Simulation summary

[DFT (r2SCAN)] HfOs [Pm-3m]: mean surface energy of the equilibrium shape = 2.95 J/m², share of the equilibrium shape on its main form of face = 53.6 %, flatness of the equilibrium shape = 1, elongation of the equilibrium shape = 1, sphericity of the equilibrium shape = 0.97, formation energy of a 5 nm particle = -0.384 eV per atom
[DFT (r2SCAN)] Mn₂Ir [I4/mmm, No. 139], face: (0 0 1): mean surface energy of the equilibrium shape = 2.12 J/m², flatness of the equilibrium shape = 1.35, elongation of the equilibrium shape = 1, sphericity of the equilibrium shape = 0.94, formation energy of a 5 nm particle = -0.149 eV per atom, share of the equilibrium shape on {001} = 20 %
[DFT (r2SCAN)] Ti₂AlN MAX phase: mean surface energy of the equilibrium shape = 2.093 J/m², share of the equilibrium shape on its main form of face = 44 %, flatness of the equilibrium shape = 1, elongation of the equilibrium shape = 1.29, sphericity of the equilibrium shape = 0.93, formation energy of a 5 nm particle = -1.069 eV per atom
[DFT (PBEsol)] Ga₂BiTe [P4/mmm, No. 123], face: (1 0 4): mean surface energy of the equilibrium shape = 0.33 J/m², flatness of the equilibrium shape = 1, elongation of the equilibrium shape = 1.01, formation energy of a 5 nm particle = 0.019 eV per atom, share of the equilibrium shape on {104} = 0.0 %
[DFT (r2SCAN)] Y₄BeBr₅ [C2/m, No. 12]: mean surface energy of the equilibrium shape = 0.23 J/m², share of the equilibrium shape on its main form of face = 52 %, flatness of the equilibrium shape = 1.425, elongation of the equilibrium shape = 3.04, sphericity of the equilibrium shape = 0.69, formation energy of a 5 nm particle = -1.417 eV per atom
[r²SCAN+rVV10] Ca₃Cd₄Sn₄ [Immm, No. 71], face: (0 0 1): mean surface energy of the equilibrium shape = 0.74 J/m², share of the equilibrium shape on its main form of face = 34 %, flatness of the equilibrium shape = 1.085, elongation of the equilibrium shape = 1.05, sphericity of the equilibrium shape = 0.96, formation energy of a 5 nm particle = -0.309 eV per atom
[DFT (PBEsol)] A-site-ordered perovskite LaCu₃Ru₄O₁₂ (remark: with most of the surface rearranged): mean surface energy of the equilibrium shape = 1.389 J/m², flatness of the equilibrium shape = 1, elongation of the equilibrium shape = 1, sphericity of the equilibrium shape = 0.96, formation energy of a 5 nm particle = -1.125 eV per atom
[DFT (r2SCAN)] TiTaN [Pmn2₁, No. 31]: mean surface energy of the equilibrium shape = 2.667 J/m², share of the equilibrium shape on its main form of face = 37 %, flatness of the equilibrium shape = 1.03, elongation of the equilibrium shape = 1.09, sphericity of the equilibrium shape = 0.94, formation energy of a 5 nm particle = -0.997 eV per atom
[r²SCAN+rVV10] Zn2SnS4 [I-4]: mean surface energy of the equilibrium shape = 0.73 J/m², flatness of the equilibrium shape = 1.081, elongation of the equilibrium shape = 1, sphericity of the equilibrium shape = 0.94, formation energy of a 5 nm particle = -0.600 eV per atom
[DFT (r2SCAN)] IrCu₃ [Pm3̄m, No. 221]: mean surface energy of the equilibrium shape = 1.967 J/m², share of the equilibrium shape on its main form of face = 59 %, flatness of the equilibrium shape = 1, elongation of the equilibrium shape = 1, sphericity of the equilibrium shape = 0.94, formation energy of a 5 nm particle = 0.300 eV per atom
[r²SCAN+rVV10] B3 magnesium telluride: mean surface energy of the equilibrium shape = 0.47 J/m², share of the equilibrium shape on its main form of face = 99 %, flatness of the equilibrium shape = 1, elongation of the equilibrium shape = 1, sphericity of the equilibrium shape = 0.91, formation energy of a 5 nm particle = -0.899 eV per atom
[DFT (r2SCAN)] NbGeSb [P4/nmm]: mean surface energy of the equilibrium shape = 1.26 J/m², share of the equilibrium shape on its main form of face = 26 %, flatness of the equilibrium shape = 1.389, elongation of the equilibrium shape = 1, sphericity of the equilibrium shape = 0.93, formation energy of a 5 nm particle = -0.177 eV per atom
[DFT (r2SCAN)] FeCo4Al [P3m1]: mean surface energy of the equilibrium shape = 2.415 J/m², flatness of the equilibrium shape = 1.01, elongation of the equilibrium shape = 1, sphericity of the equilibrium shape = 0.95, formation energy of a 5 nm particle = -0.009 eV per atom
[r²SCAN+rVV10] Nb₅In₂ [I4/mmm, No. 139]: mean surface energy of the equilibrium shape = 2.20 J/m², share of the equilibrium shape on its main form of face = 22.7 %, flatness of the equilibrium shape = 1.12, elongation of the equilibrium shape = 1, sphericity of the equilibrium shape = 0.95, formation energy of a 5 nm particle = 0.249 eV per atom
[DFT (r2SCAN)] Sc₅SeS₅ [C2/m, No. 12]: mean surface energy of the equilibrium shape = 0.59 J/m², share of the equilibrium shape on its main form of face = 36 %, flatness of the equilibrium shape = 1.125, elongation of the equilibrium shape = 1.04, sphericity of the equilibrium shape = 0.80, formation energy of a 5 nm particle = -2.040 eV per atom
[DFT (PBEsol)] Fe₆ZnInN₂ [Fm3̄m, No. 225]: mean surface energy of the equilibrium shape = 1.859 J/m², flatness of the equilibrium shape = 1, elongation of the equilibrium shape = 1, sphericity of the equilibrium shape = 0.94, formation energy of a 5 nm particle = 0.007 eV per atom
[r²SCAN+rVV10] Sc₂SbS [R3̄m, No. 166]: mean surface energy of the equilibrium shape = 0.674 J/m², share of the equilibrium shape on its main form of face = 100 %, flatness of the equilibrium shape = 1, elongation of the equilibrium shape = 1.03, formation energy of a 5 nm particle = -1.451 eV per atom
[DFT (PBEsol)] BiSc₃Te₂ [Immm, No. 71]: mean surface energy of the equilibrium shape = 0.435 J/m², flatness of the equilibrium shape = 1, elongation of the equilibrium shape = 1.01, sphericity of the equilibrium shape = 0.81, formation energy of a 5 nm particle = -0.931 eV per atom
[DFT (r2SCAN)] TiNb₆Mo₃ [C2/m, No. 12]: mean surface energy of the equilibrium shape = 2.50 J/m², flatness of the equilibrium shape = 1.01, elongation of the equilibrium shape = 1.01, sphericity of the equilibrium shape = 0.95, formation energy of a 5 nm particle = 0.274 eV per atom
[DFT (PBEsol)] Zr₃AlC₂ MAX phase [P6₃/mmc, No. 194]: mean surface energy of the equilibrium shape = 2.08 J/m², share of the equilibrium shape on its main form of face = 45.7 %, flatness of the equilibrium shape = 1.02, elongation of the equilibrium shape = 1, sphericity of the equilibrium shape = 0.92, formation energy of a 5 nm particle = -0.539 eV per atom
[DFT (r2SCAN)] Hf5Sn2 [C2/m]: mean surface energy of the equilibrium shape = 1.56 J/m², flatness of the equilibrium shape = 1.04, elongation of the equilibrium shape = 1.02, sphericity of the equilibrium shape = 0.93, formation energy of a 5 nm particle = -0.007 eV per atom
[r²SCAN+U] alpha-MnMoO4 [C2/m]: mean surface energy of the equilibrium shape = 0.30 J/m², share of the equilibrium shape on its main form of face = 74 %, flatness of the equilibrium shape = 1.03, elongation of the equilibrium shape = 1.67, sphericity of the equilibrium shape = 0.79, formation energy of a 5 nm particle = -2.009 eV per atom
[r²SCAN+rVV10] CuCd₄Se₅ [I4̄m2, No. 119], face: (1 1 10): mean surface energy of the equilibrium shape = 0.469 J/m², share of the equilibrium shape on its main form of face = 62 %, flatness of the equilibrium shape = 1, elongation of the equilibrium shape = 1.02, sphericity of the equilibrium shape = 0.91, formation energy of a 5 nm particle = -0.472 eV per atom
[DFT (r2SCAN)] Cr3MnGa2 [P4/mmm]: mean surface energy of the equilibrium shape = 1.52 J/m², flatness of the equilibrium shape = 1.08, elongation of the equilibrium shape = 1, sphericity of the equilibrium shape = 0.94, formation energy of a 5 nm particle = 0.109 eV per atom
[r²SCAN+rVV10] Sc₄SeS₄ [Cm, No. 8]: mean surface energy of the equilibrium shape = 0.72 J/m², share of the equilibrium shape on its main form of face = 58 %, flatness of the equilibrium shape = 1.147, elongation of the equilibrium shape = 1.04, sphericity of the equilibrium shape = 0.84, formation energy of a 5 nm particle = -2.044 eV per atom
[DFT (PBEsol)] CrGe2 [P6222]: mean surface energy of the equilibrium shape = 1.321 J/m², share of the equilibrium shape on its main form of face = 47 %, flatness of the equilibrium shape = 1, elongation of the equilibrium shape = 1.09, sphericity of the equilibrium shape = 0.96, formation energy of a 5 nm particle = 0.136 eV per atom
[DFT (r2SCAN)] Fe₁₃Zn₃ [Pm3̄m, No. 221]: mean surface energy of the equilibrium shape = 2.179 J/m², flatness of the equilibrium shape = 1, elongation of the equilibrium shape = 1, sphericity of the equilibrium shape = 0.96, formation energy of a 5 nm particle = 0.225 eV per atom
[DFT (r2SCAN)] Y₄CO₃ [Pm3̄m, No. 221]: mean surface energy of the equilibrium shape = 1.14 J/m², share of the equilibrium shape on its main form of face = 82 %, flatness of the equilibrium shape = 1, elongation of the equilibrium shape = 1, formation energy of a 5 nm particle = -2.393 eV per atom
[DFT (r2SCAN)] NaCl-type gadolinium bismuthide: mean surface energy of the equilibrium shape = 0.54 J/m², share of the equilibrium shape on its main form of face = 100 %, flatness of the equilibrium shape = 1, elongation of the equilibrium shape = 1, formation energy of a 5 nm particle = -0.927 eV per atom
[DFT (r2SCAN)] ZrNiAu [Pnma, No. 62]: mean surface energy of the equilibrium shape = 1.68 J/m², share of the equilibrium shape on its main form of face = 24 %, flatness of the equilibrium shape = 1.08, elongation of the equilibrium shape = 1.05, sphericity of the equilibrium shape = 0.95, formation energy of a 5 nm particle = -0.281 eV per atom
[DFT (r2SCAN)] CaZrP₂ [I4₁/amd, No. 141]: mean surface energy of the equilibrium shape = 0.66 J/m², share of the equilibrium shape on its main form of face = 57 %, flatness of the equilibrium shape = 1, elongation of the equilibrium shape = 1.31, sphericity of the equilibrium shape = 0.84, formation energy of a 5 nm particle = -1.282 eV per atom
[DFT (r2SCAN)] ScZr₂Sn [Cmcm, No. 63]: mean surface energy of the equilibrium shape = 1.43 J/m², share of the equilibrium shape on its main form of face = 24 %, flatness of the equilibrium shape = 1.096, elongation of the equilibrium shape = 1.05, sphericity of the equilibrium shape = 0.94, formation energy of a 5 nm particle = -0.153 eV per atom